- KCrS (P4/nmm): DFT (r2SCAN) formation energy from the elements -0.79 eV atom⁻¹
- U₂BN (P2₁/m, #11), spin-restricted: DFT (r2SCAN) formation energy from the elements -0.73 eV atom⁻¹
- Cs2VMnH6 (Fm-3m): DFT (r2SCAN) formation energy from the elements -0.09 eV atom⁻¹
- PaCI (C2/m): r2SCAN+rVV10 formation energy from the elements -0.88 eV atom⁻¹
- CaHBr (P4/nmm): HSE06+D3 formation energy from the elements -1.54 eV atom⁻¹
- LuSeF (P4/nmm, #129): DFT (r2SCAN) formation energy from the elements -3.04 eV atom⁻¹
- Tl₂Hg₂CdTe₄ (Cc, #9): r2SCAN+rVV10 formation energy from the elements -0.29 eV atom⁻¹
- NaGaIrO₅ (C2/c, #15): r2SCAN+rVV10 formation energy from the elements -1.37 eV atom⁻¹